crystal	system	theory	remark	result
hydroxylated α-cristobalite SiO₂(101) with 4.9 single silanols per nm²	reaction O-Mo(NMe2)3* + H2O → O-Mo(NMe2)2(OH)* + HNMe2 (co-reactant's ligand exchange; following O-H* + Mo(NMe2)4 → O-Mo(NMe2)3* + HNMe2; the grafted Mo is bonded to one O of the surface), 1.63 nm² cell	transition-state theory on ωB97M-V//r2SCAN+rVV10 with a CCSD(T) cluster correction	r2SCAN+rVV10 missed its lab check on barriers; a lower path may exist; the products lie above the transition state	base-10 logarithm of the rate constant (s⁻¹) at 300 °C, with the adsorbed state as the initial state 9.9; base-10 logarithm of the rate constant (s⁻¹) at 400 °C, with the adsorbed state as the initial state 10.1
clean ZnO(10-10) surface (wurtzite, B4)	reaction HfCl3* → HfCl2* + Cl* (further dissociation; following HfCl4 → HfCl3* + Cl*; the grafted Hf is bonded to three O of the surface), 1.34 nm² cell	transition-state theory on RPBE//r2SCAN+rVV10	not checked against measurements	log10[k(100 °C)/s⁻¹] 10.5; log10[k(200 °C)/s⁻¹] 10.9; log10[k(300 °C)/s⁻¹] 11.2; log10[k(400 °C)/s⁻¹] 11.4